r2SCAN predicts that Au diffusion along the Σ9 (221)[1-10] symmetric tilt grain boundary in fcc Cu (remark: this method missed its lab check) has an energy penalty for substitutional occupancy by Au relative to its most stable state there of 0.00 eV, an energy difference between the substitutional Au–vacancy pair on Cu sites and the most stable state of Au there of 0.20 eV and a ΔE of the Au interstitial or interstitialcy vs. the most stable Au configuration there of 0.91 eV.